r²SCAN ΔSCF on r²SCAN+rVV10 geometries run on silanol-terminated SiO2 (α-cristobalite, (101) face) with 4.9 single ≡Si–OH sites per nm², C atom (in C5H5MgO3; bonded to H, O and 2 C; one of 2 alike) of the adsorbed product of the step O-Mg(C5H5)* + O3 → O-Mg(C5H5O3)* (earlier: MgCp2 binds at O-H and loses Cp as CpH), surface concentration Γ = 0.61 nm⁻² (remark: not checked against measurements; the product may have lower forms) finished: C 1s BE shift from Cp2Mg vapor (reference atom: C bonded to H, 2 C and Mg) = 1.37 eV, initial-state C 1s CLS vs. C bonded to H, 2 C and Mg in gas-phase MgCp2 = 1.69 eV, screening-induced part of the C 1s core-level shift relative to the C bonded to H, 2 C and Mg in free MgCp2 molecules = -0.32 eV
PBEsol ΔSCF on r²SCAN+rVV10 geometries run on hydroxylated (001) face of anatase-phase TiO2 bearing 4.7 terminal OH groups per square nanometer, C atom (bonded to 3 H and C) of intact adsorbed MeCHO, surface concentration Γ = 0.78 nm⁻² (remark: not checked against measurements; the real surface's full reconstruction is left out; at best metastable, as a reacted form is lower) finished: core-level C 1s binding-energy shift (relative to C bonded to 3 H and C in gaseous MeCHO) = -0.32 eV